First-principles data

- monoclinic HfO₂ (space group P2₁/c), In at the Hf position complexed with Sc at the Hf position, charge -1, spin 1/2, about C1 symmetry, nucleus: O with 2 Hf at 2.02 to 2.09 Å and 1 In at 2.10 Å, 2.67 Å from the atom with the most spin: HSE06 hybrid DFT (remark: a lower, rearranged state exists) ¹⁷O A-tensor eigenvalue of smallest magnitude -1.42 MHz, principal component of A(¹⁷O) with the second-largest magnitude -1.54 MHz, principal component of A(¹⁷O) with the largest absolute value -17.0 MHz, core spin-polarisation contribution to A_iso(¹⁷O) 4.16 MHz